Calculated properties

[r2SCAN+rVV10 with HSE06 band edges] ordered Hg0.25Cd0.75S (space group P-43m), Va_{Cd} (remark: further charges may be stable): E(4+/2+) - E_VBM = 0.17 eV, E_CBM - E(4+/2+) = 1.49 eV, E(2+/0) - E_VBM = 0.51 eV, E_CBM - E(2+/0) = 1.15 eV, E(0/2-) - E_VBM = 0.87 eV, E_CBM - E(0/2-) = 0.79 eV